{"compound": "monoclinic gallium(III) oxide", "system": "Ni dopant on a Ga site (NiGa), octahedral Ga site, +1 charge state", "method": "GGA-PBEsol", "on-site force constant of Ni along the softest direction [eV/Å²]": 26.7, "on-site IFC of Ni (intermediate axis) [eV/Å²]": 31.2, "on-site force constant of Ni along the stiffest direction [eV/Å²]": 31.3}
{"compound": "breaking of the silicon-silicon bond in SiH(SiH₃)₂-SiH₃ (a molecular model of silicon) by the F⁻ ion in water", "system": "associative pathway, 3 additional explicit waters, etchant concentration 1 mol/L", "method": "DLPNO-CCSD(T)/CBS//B3LYP-D4 plus ωB97M-V/SMD solvation", "remark": "this method missed its lab check; the change with temperature is unreliable", "common logarithm of the transition-state theory (TST) rate per bond per second in 1 molar etchant at 80 °C": -7.3}